DFT results

[r2SCAN meta-GGA] HfNbSn4 (I4/mcm): resistivity × MFP, worst axis = 27.1 ×10⁻¹⁶ Ω m²
[r2SCAN+rVV10] Ta2MoTe2S4 (P3m1): enthalpy of formation = -0.88 eV/atom